Simulation summary

1. Fe2NiB2 (No. 71): PBEsol V/N 8 Å³/atom
2. ScPdCu(100) surface (No. 63), 6.4 Å film: r2SCAN E_surf 1.5 J/m^2
3. Ag3Sc2AlO6 (No. 12): HSE06 computed band-gap energy 3.2 eV
4. palmierite-type Sr3V2O8, substitutional Sn on the vanadium site, 25% Sn: PBEsol+U computed largest eigenvalue gap in the neighborhood of the Fermi level 3.301 eV; vs experimental value: undoped Sr3V2O8 (rhombohedral, R-3m): optical gap 3.85 eV (fundamental absorption boundary, optical absorption)